Simulation summary

CH$_2$CHC(CCH)CHC* on Ru(10$\bar{1}$5) | rev-vdW-DF2 | nearest-neighbour C_ads–Ru_surf distance 2.02 Å | longest C–C bond in the adsorbed species 1.48 Å